When Pca2₁ Hf₀.₅Zr₀.₅O₂ with Y on 6.25% and Ta on 6.25% of the cation sites ((001) film, +2% biaxial strain, one Hf₁₄Zr₁₄Y₂Ta₂O₆₄ SQS) is calculated with r2SCAN+rVV10, the average polar distortion amplitude per anion, measured from the fluorite positions is 0.258 Å.